Calculated properties

[PET-MAD-S 1.6 (machine-learned potential)] ordered Zr0.5Ti0.5Se1.5Te0.5 (space group Pm), 2D sheet, 1-layer-thick film (remark: doubtful: it includes the strain energy of another functional's geometry): ΔHf = -1.26 eV atom⁻¹
[PBE] Mn-Ni-Al compound MnNiAl (space group P6_3/mmc): ΔHf = -0.34 eV atom⁻¹
[revPBE] RuFeBiTiO6 (space group R3) (remark: doubtful: it includes the strain energy of another functional's geometry): ΔHf = -1.36 eV atom⁻¹
[PBE+D3(BJ)] ordered In0.5Ga0.5S0.5Se0.5 (space group Cm): ΔHf = -0.58 eV atom⁻¹